DFT results

crystal; system; theory; remark; result
OH-terminated α-cristobalite SiO2(101), 4.9 single SiOH/nm²; "reaction O-Ru(EtCp)* + H2O + H2O → O-Ru(OH)* + EtCpH + H2O (co-reactant's ligand exchange; following O-H* + Ru(EtCp)(dmpd) → O-Ru(EtCp)* + Hdmpd; the grafted Ru is bonded to one O and one OH of the surface; dmpd = 2,4-dimethylpentadienyl), 1.63 nm² cell"; rev-vdW-DF2//r2SCAN+rVV10; not checked against measurements; adsorption energy of both molecules together, before reaction, negative if bound -1.55 eV
Si(100)-(2×1):H with one H per dimer atom; etch step (*Si)2(*SiH)Si(OH) + H2O(g) + NH3(g) → (*Si)(*SiH)Si(OH)2 + *SiH + NH3(g) (H2O breaking the Si-Si back bond, with NH3 as the proton's relay), 1.18 nm² cell; HSE06-D3(BJ)//r2SCAN+rVV10; not checked against measurements; "total binding energy of the two coadsorbed reactants relative to the free molecules and surface (negative if bound) -1.03 eV; energy of reaction for infinitely separated reactants and products -0.25 eV; ΔE_rxn from isolated reactants to adsorbed products (before desorption) -0.80 eV; energy required to desorb the volatile reaction product 0.55 eV"